Computed values

Compound; Space group; System; Theory; Result
In4CuNi; -; (101)-oriented film, parent-cubic {111} orientation, thickness of about 7 Å, with replacement of the outermost indium by gold; hybrid DFT (HSE06); density of states N(E) averaged over approximately EF ± 0.2 eV 0.331 states/eV per atom
InSnI3; C2/m; (110) surface, 12.9 Å film; hybrid DFT (HSE06); calculated energy band gap 2.44 eV